Calculated properties

a free-standing (101) film of 5 cation layers cut from tetragonal (P42/nmc) ZrO2, indexed on a 3.6 × 3.6 × 5.2 Å cell, with 3 H2O taken up on each face per 45 Å² cell; r2SCAN+rVV10 (remark: not checked against measurements); mean bond length of OH bound to 2 cations (at the surface) 2.23 Å; mean Bader charge of OH bound to 2 cations (at the surface) -0.72 e; mean bond length of OH bound to 3 cations (at the surface) 2.34 Å; mean Bader charge of OH bound to 3 cations (at the surface) -0.71 e; mean bond length of H2O bound to 1 cation (at the surface) 2.38 Å; mean Bader charge of H2O bound to 1 cation (at the surface) -0.01 e
amorphous HfO2 with 6.7 OH per nm², reaction OH* + Hthd → thd* + H2O (Hthd = 2,2,6,6-tetramethyl-3,5-heptanedione (enol)), 2.39 nm² cell; rev-vdW-DF2//r2SCAN+rVV10 (remark: not checked against measurements; one patch of a glass that a learned potential made; other bonds change too); reaction energy (from the separated reactants to the separated products) -0.29 eV; desorption energy of the gaseous product 0.86 eV